{"compound": "N2H4 adsorbed on Ru(10-15) precovered with 1.8 (EtCp) per nm²", "system": "1.69 nm² cell", "method": "optB88-vdW//rev-vdW-DF2", "remark": "the same calculation in rev-vdW-DF2 missed its lab check on clean surfaces; the clean surface's cell may differ in width", "change in adsorption energy from the clean surface (positive if weaker) [eV]": 0.50}